First-principles data

## product complex of the gas-phase silylation Ru(C2H5)Cp(CO)2 + SiH4 → Ru(C2H5)(SiH3)(CO)2 + CpH, singlet state
ωB97X-D3(BJ) results
relative entropy at 298 K and 1 bar (vs. separated reactants): -164.0 J/(mol K)
r(C-Si) for the shorter additional inter-reactant bond: 2.68 angstrom
Mayer bond order of the shorter additional C-Si bond between the two reactants: 0.15
r(C-Si) for the longer additional inter-reactant bond: 2.83 angstrom
Mayer BO (C-Si, longer additional reactant–reactant bond): 0.13
Hirshfeld charge of the first reactant fragment: 0.09 e

## pre-reaction complex of the gas-phase insertion WOCl$_{4}$ + SiCl$_{2}$ → WO(SiCl$_{3}$)Cl$_{3}$, singlet state
ωB97X-D3(BJ) results
relative entropy at 298 K and 1 bar (vs. separated reactants): -162.5 J/(mol K)
r_W–Cl (extra reactant–reactant bond): 2.72 angstrom
bond order (Mayer) of the additional W···Cl bonding interaction between the reactants: 0.39
Hirshfeld charge of the first reactant fragment: 0.08 e

## pre-reaction complex of the gas-phase ligand exchange MoF$_{6}$ + AlH(CH$_{3}$)$_{2}$ → MoHF$_{5}$ + Al(CH$_{3}$)$_{2}$F, singlet state
ωB97X-D3(BJ) results
relative entropy at 298 K and 1 bar (vs. separated reactants): -139.9 J/(mol K)
Hirshfeld charge of the first reactant fragment: 0.20 e

## the reactant complex of the gas-phase ligand exchange MoI4 + AlH(CH3)2 → MoHI3 + Al(CH3)2I, triplet
ωB97X-D3(BJ) results
relative entropy at 298 K and 1 bar (vs. separated reactants): -153.5 J/(mol K)
Hirshfeld charge of the first reactant fragment: 0.27 e
integrated spin density on the atoms of reactant 1: 1.99

## ligand-transfer intermediate in the gas-phase reaction Ta(CH$_{3}$O)$_{5}$ + AlH$_{3}$ → TaH(CH$_{3}$O)$_{4}$ + AlH$_{2}$(CH$_{3}$O), singlet, both breaking and forming bonds present
ωB97X-D3(BJ) results
relative entropy at 298 K and 1 bar (vs. separated reactants): -166.7 J/(mol K)
r_Ta–Al (extra reactant–reactant bond): 2.95 angstrom
bond order (Mayer) of the additional Ta···Al bonding interaction between the reactants: 0.22
Hirshfeld charge of the first reactant fragment: 0.12 e

## the reactant complex of the gas-phase abstraction Rh(EtCp)(chd) + H → Rh(cyclo[C(CH2CH2)CHCHCHCH])(chd) + H2, doublet; chd: 1,3-cyclohexadiene
ωB97X-D3(BJ) results
relative entropy at 298 K and 1 bar (vs. separated reactants): -90.2 J/(mol K)
r_Rh–H (extra reactant–reactant bond): 1.56 angstrom
bond order (Mayer) of the additional Rh···H bonding interaction between the reactants: 0.88
Hirshfeld charge of the first reactant fragment: 0.10 e
integrated spin density on the atoms of reactant 1: 0.98

## the reactant complex of the gas-phase oxidative addition Rh(acac)(CO) + HCl → RhH(acac)Cl(CO), singlet; acac: acetylacetonate
ωB97X-D3(BJ) results
relative entropy at 298 K and 1 bar (vs. separated reactants): -140.1 J/(mol K)
Hirshfeld charge of the first reactant fragment: -0.17 e

## the reactant complex of the gas-phase reaction MoOCl4 + Si(OOH)(OSiH3)3 → MoO(OOSi(OSiH3)3)Cl3 + HCl, singlet; second reactant: a molecular model of a hydroperoxide; surface modeled: silica
ωB97X-D3(BJ) results
relative entropy at 298 K and 1 bar (vs. separated reactants): -184.8 J/(mol K)
Hirshfeld charge of the first reactant fragment: -0.04 e

## reactant complex of the gas-phase ligand exchange Cu(acac)2 + AlH3 → CuH(acac) + AlH2(acac), doublet; acac: acetylacetonate
ωB97X-D3(BJ) results
relative entropy at 298 K and 1 bar (vs. separated reactants): -140.2 J/(mol K)
Hirshfeld charge of the first reactant fragment: 0.29 e
integrated spin density on the atoms of reactant 1: 1.00

## intermediate of the gas-phase ligand exchange IrCp(CO)2 + AlH3 → IrH(CO)2 + AlH2Cp, singlet, both breaking and forming bonds present
ωB97X-D3(BJ) results
relative entropy at 298 K and 1 bar (vs. separated reactants): -145.8 J/(mol K)
r_Ir–Al (extra reactant–reactant bond): 2.62 angstrom
bond order (Mayer) of the additional Ir···Al bonding interaction between the reactants: 0.43
Hirshfeld charge of the first reactant fragment: 0.10 e

## reactant-side complex (MoCl$_{5}$ + Si(OCH$_{3}$)(OSiH$_{3}$)$_{3}$ → Mo(CH$_{3}$O)Cl$_{4}$ + SiCl(OSiH$_{3}$)$_{3}$, gas phase), doublet; second reactant: a molecular model of a methoxy group; surface modeled: silica
ωB97X-D3(BJ) results
relative entropy at 298 K and 1 bar (vs. separated reactants): -221.7 J/(mol K)
Hirshfeld charge of the first reactant fragment: -0.01 e
integrated spin density on the atoms of reactant 1: 0.98

## the product complex of the gas-phase abstraction SiHCl3 + NH2 → SiCl3 + NH3, doublet
ωB97X-D3(BJ) results
relative entropy at 298 K and 1 bar (vs. separated reactants): -121.3 J/(mol K)
r_Si–N (extra reactant–reactant bond): 2.42 angstrom
bond order (Mayer) of the additional Si···N bonding interaction between the reactants: 0.28
Hirshfeld charge of the first reactant fragment: -0.08 e
integrated spin density on the atoms of reactant 1: 0.88

## the reactant complex of the gas-phase oxidative addition MoCl4 + Si2H6 → Mo(SiH3)2Cl4, triplet
ωB97X-D3(BJ) results
relative entropy at 298 K and 1 bar (vs. separated reactants): -142.0 J/(mol K)
r_Mo–H (extra reactant–reactant bond): 1.99 angstrom
bond order (Mayer) of the additional Mo···H bonding interaction between the reactants: 0.24
Hirshfeld charge of the first reactant fragment: -0.04 e
integrated spin density on the atoms of reactant 1: 1.97

## the product complex of the gas-phase ligand exchange TiI4 + Zn(C2H5)2 → Ti(C2H5)I3 + Zn(C2H5)I, singlet
ωB97X-D3(BJ) results
relative entropy at 298 K and 1 bar (vs. separated reactants): -178.1 J/(mol K)
r_Ti–C (extra reactant–reactant bond): 2.48 angstrom
bond order (Mayer) of the additional Ti···C bonding interaction between the reactants: 0.29
r_Ti–H (extra reactant–reactant bond): 2.10 angstrom
bond order (Mayer) of the additional Ti···H bonding interaction between the reactants: 0.20
r(I-Zn) for the shorter additional inter-reactant bond: 2.68 angstrom

## reactant complex of the gas-phase oxidative addition Ir(MeCp) + H2O → IrH(MeCp)(OH), spin multiplicity 3
ωB97X-D3(BJ) results
relative entropy at 298 K and 1 bar (vs. separated reactants): -132.9 J/(mol K)
Hirshfeld charge of the first reactant fragment: -0.23 e
integrated spin density on the atoms of reactant 1: 1.94

## product complex of the gas-phase ligand exchange Co(acac)2 + AlH3 → CoH(acac) + AlH2(acac), quartet; acac: acetylacetonate
ωB97X-D3(BJ) results
relative entropy at 298 K and 1 bar (vs. separated reactants): -148.9 J/(mol K)
r_Co–Al (extra reactant–reactant bond): 2.69 angstrom
bond order (Mayer) of the additional Co···Al bonding interaction between the reactants: 0.20
r_Co–H (extra reactant–reactant bond): 1.76 angstrom
bond order (Mayer) of the additional Co···H bonding interaction between the reactants: 0.38
r_O–Al (extra reactant–reactant bond): 2.04 angstrom

## ligand-transfer intermediate in the gas-phase reaction MoOCl$_{4}$ + BH$_{3}$ → MoH(O)Cl$_{3}$ + BH$_{2}$Cl, singlet, both breaking and forming bonds present
ωB97X-D3(BJ) results
relative entropy at 298 K and 1 bar (vs. separated reactants): -147.7 J/(mol K)
r_Mo–B (extra reactant–reactant bond): 2.72 angstrom
bond order (Mayer) of the additional Mo···B bonding interaction between the reactants: 0.22
Hirshfeld charge of the first reactant fragment: 0.18 e

## intermediate of the proton-transfer (protolysis) reaction NbI$_{5}$ + N$_{2}$H$_{4}$ → Nb(NH$_{2}$NH)I$_{4}$ + HI in the gas phase, singlet electronic state, H still bonded to N and Nb newly bonded to N, no other reacting bonds present
ωB97X-D3(BJ) results
relative entropy at 298 K and 1 bar (vs. separated reactants): -177.7 J/(mol K)
r_I–H (extra reactant–reactant bond): 2.39 angstrom
bond order (Mayer) of the additional I···H bonding interaction between the reactants: 0.24
Hirshfeld charge of the first reactant fragment: -0.30 e

## reactant complex of the gas-phase reaction Ru(C2H5)Cp(CO) + HOSiH2OSiH2OH → RuH(OSiH2OSiH2OH)(C2H5)Cp(CO), singlet; second reactant: a molecular model of a pair of neighbouring silanols; surface modeled: silica
ωB97X-D3(BJ) results
relative entropy at 298 K and 1 bar (vs. separated reactants): -188.1 J/(mol K)
Hirshfeld charge of the first reactant fragment: 0.13 e

## product adduct in the gas-phase ligand-exchange reaction of IrCl3 with BH3 to give IrHCl2 and BH2Cl, triplet
ωB97X-D3(BJ) results
relative entropy at 298 K and 1 bar (vs. separated reactants): -150.0 J/(mol K)
r_Ir–B (extra reactant–reactant bond): 2.33 angstrom
bond order (Mayer) of the additional Ir···B bonding interaction between the reactants: 0.24
r_Ir–H (extra reactant–reactant bond): 1.92 angstrom
bond order (Mayer) of the additional Ir···H bonding interaction between the reactants: 0.25
r_Cl–B (extra reactant–reactant bond): 1.95 angstrom

## the product complex of the gas-phase ligand exchange Sc(MeCp)3 + AlH3 → ScH(MeCp)2 + AlH2(MeCp), singlet
ωB97X-D3(BJ) results
relative entropy at 298 K and 1 bar (vs. separated reactants): -147.9 J/(mol K)
r_Sc–Al (extra reactant–reactant bond): 2.84 angstrom
bond order (Mayer) of the additional Sc···Al bonding interaction between the reactants: 0.34
r_Sc–H (extra reactant–reactant bond): 1.98 angstrom
bond order (Mayer) of the additional Sc···H bonding interaction between the reactants: 0.40
Hirshfeld charge of the first reactant fragment: 0.12 e

## Si(OCH$_{3}$)$_{3}$(CH$_{2}$CH$_{2}$CH$_{3}$)···SiF(OH)(OSiH$_{3}$)$_{2}$ pre-reactive complex leading to Si(OCH$_{3}$)$_{2}$(CH$_{2}$CH$_{2}$CH$_{3}$)(OSiF(OSiH$_{3}$)$_{2}$) + CH$_{3}$OH in the gas phase, singlet; second reactant: a molecular model of a silanol beside a fluoride; surface modeled: silica
ωB97X-D3(BJ) results
relative entropy at 298 K and 1 bar (vs. separated reactants): -217.0 J/(mol K)
Hirshfeld charge of the first reactant fragment: 0.17 e

## the product complex of the gas-phase ligand exchange GaF3 + Al(CH3)3 → Ga(CH3)F2 + Al(CH3)2F, singlet
ωB97X-D3(BJ) results
relative entropy at 298 K and 1 bar (vs. separated reactants): -166.3 J/(mol K)
r_F–Al (extra reactant–reactant bond): 1.84 angstrom
bond order (Mayer) of the additional F···Al bonding interaction between the reactants: 0.58
Hirshfeld charge of the first reactant fragment: -0.09 e

## pre-reaction complex of the gas-phase ligand exchange Ta(CH$_{3}$)$_{3}$Cl$_{2}$ + BH$_{3}$ → TaH(CH$_{3}$)$_{3}$Cl + BH$_{2}$Cl, singlet state
ωB97X-D3(BJ) results
relative entropy at 298 K and 1 bar (vs. separated reactants): -161.1 J/(mol K)
r_Ta–B (extra reactant–reactant bond): 2.28 angstrom
bond order (Mayer) of the additional Ta···B bonding interaction between the reactants: 0.50
r_Ta–H (extra reactant–reactant bond): 2.00 angstrom
bond order (Mayer) of the additional Ta···H bonding interaction between the reactants: 0.32
r_C–B (extra reactant–reactant bond): 1.62 angstrom